DFT results

At the HSE06+D3 level, S replacing F (site 1 of 3) in MgAu<sub>2</sub>F<sub>8</sub> (magnesium gold fluoride) in C2/m (1-in-24 replacement) shows a calculated largest E<sub>g</sub> near the Fermi energy of 2.113 eV, a calculated E<sub>gap</sub> (HOMO-LUMO) of 2.113 eV, a total magnetization of the cell of 1 μB and a largest atomic spin magnetic moment of 0.566 μB.
According to DFT (PBEsol), In4GeS3 in I4/mmm has a D(E) averaged from about 0.2 eV below to about 0.2 eV above E<sub>F</sub> of 0.256 states/eV per atom, a polycrystalline shear modulus in the Voigt-Reuss-Hill approximation of 35.13 GPa, a modulus of elasticity (Hill average) of 89.92 GPa, an elastic tensor component C<sub>11</sub> of 131.1 GPa, an elastic tensor component C<sub>12</sub> of 36.41 GPa and an elastic tensor component C<sub>13</sub> of 36.73 GPa.
At the r2SCAN meta-GGA level, Bi replacing Te (next to 4 Y) in SrY<sub>2</sub>Te<sub>4</sub> (strontium yttrium telluride) in Cmcm (1-in-16 replacement) shows a cell length a of 4.440 angstrom, a unit cell dimension b of 14.48 angstrom, a unit-cell parameter c of 15.22 angstrom, a mean distance between the dopant and its 4 nearest neighbours of 3.159 angstrom and a relative variation of the volume per atom of 0.404 %.
At the PET-OMat-S (machine-learned potential) level, the (1 1 0) facet of Fe-W compound FeW<sub>3</sub> in Fm-3m (8.7 Å thick) shows a surface formation energy of 2.7 J/m2.
At the DFT (PBEsol) level, a neutral Mg vacancy (next to 1 La, 6 Mg and 3 Rh) in Mg9LaRh3 in P-1 (26-atom cell, from the pure elements) shows a formation energy E<sub>f</sub> of 0.9 eV.
According to PET-OMat-S (machine-learned potential), cobalt phosphosulfide (CoPS) in Pmn2<sub>1</sub> (remark: without LO-TO splitting) has a highest phonon wavenumber at q = 0 (without LO–TO splitting) of 446 cm⁻¹.
According to AM05, RbKZnGe (rubidium potassium zinc germanide) in Amm2 has an average volume per atom of 33 Å³ per atom.
At the r2SCAN meta-GGA level, Fe substituting for Rh (10-fold site) in YRh4Ga6 in P-6m2 (1 in 12) shows a D(E) averaged from about 0.4 eV below to about 0.4 eV above E<sub>F</sub> of 0.423 states/eV per atom.
At the PET-OMat-S (machine-learned potential) level, BaNiGe<sub>2</sub> (barium nickel germanide) in R-3m shows an average volume per atom of 23 Å³ per atom.
At the r2SCAN meta-GGA level, a neutral vacant Zn site in Ni-Cu-Zn compound NiCu<sub>6</sub>Zn in P4/mmm (32 atoms per supercell) shows a D(E) averaged from about 0.4 eV below to about 0.4 eV above E<sub>F</sub> of 0.372 states/eV per atom.
According to TASK, a neutral vacant O site (site 2 of 4) in Ge3 Hf1 O8 in P2/m (48 atoms per supercell) has a calculated largest E<sub>g</sub> near the Fermi energy of 1.905 eV and a calculated E<sub>gap</sub> (HOMO-LUMO) of 1.905 eV.
According to DFT-LDA, KInCl<sub>3</sub> (potassium indium chloride) in R3 has a K<sub>0</sub> of 22 GPa.